DFT results

Within r²SCAN, the lanthanum magnesium zinc nitride La$_2$MgZnN in #123 is found to have a formation energy of -0.67 eV per atom.

Ag$_2$ZnSiS$_2$Te$_2$ in #42 was studied in rev-vdW-DF2 (remark: doubtful: it includes the strain energy of another functional's geometry), where its formation energy equals -0.26 eV per atom.

the Hf-Ag-Ni-Al compound Hf$_2$AgNi$_3$Al$_2$ in #115 was studied in optB86b-vdW, where its formation energy equals -0.49 eV per atom.

Within HSE06, the Rh-Pd-Ga compound Rh$_3$PdGa$_2$ in #164 is found to have a formation energy of -0.64 eV per atom.

Within LDA, NaCd$_2$AlSe$_3$S in #8 is found to have a formation energy of -0.82 eV per atom.

Within HSE06, the Zn-Al compound ZnAl$_5$ in #2 (remark: doubtful: it includes the strain energy of another functional's geometry) is found to have a formation energy of 0.02 eV per atom.

Within PBEsol, ordered Ge$_{0.75}$Sn$_{0.25}$C in #6 is found to have a formation energy of 0.84 eV per atom.

TiNb$_2$CN$_2$ in #156 was studied in r2SCAN+rVV10, where its formation energy equals -1.10 eV per atom.

the lanthanum nickel phosphide LaNi$_2$P$_2$ in #139 was studied in r²SCAN, where its formation energy equals -1.06 eV per atom.

Within r²SCAN, the Mn-Co-In compound MnCo$_2$In$_3$ in #65 is found to have a formation energy of -0.04 eV per atom.

LiZrIrSn in F-43m was studied in r2SCAN+D3(BJ), where its formation energy equals -0.89 eV per atom.

Within TM, the Hf-Pt-Cu compound HfPt$_2$Cu in #139 is found to have a formation energy of -0.85 eV per atom.

SrS2 in I4/mcm was studied in r²SCAN, where its formation energy equals -1.64 eV per atom.

Within rSCAN, the La-Fe-Al compound LaFe$_2$Al in #166 (remark: doubtful: it includes the strain energy of another functional's geometry) is found to have a formation energy of -0.07 eV per atom.

Within PBEsol, Ba$_2$CrVSO$_5$ in #107 (remark: not the ground state) is found to have a formation energy of -2.25 eV per atom.

SrCu$_3$S$_3$O in #6 was studied in HSE06, where its formation energy equals -0.65 eV per atom.